Computed values

Compound, Symmetry, Case, Functional, Result
Sr2Pd2Ga, -, "(100) film, about 10 Å thick (on the ordered crystal's own axes), with Eu for the outermost Sr", hybrid DFT (HSE06), density of states within about 0.2 eV of the Fermi level 0.430 states/eV per atom; spin polarisation near the Fermi level -12.64 %; largest spin moment on one atom 6.989 μB
cubic Co6Ta2B, "Fm-3m, no. 225", -, DFT (PBEsol), energy of formation -0.37 eV per atom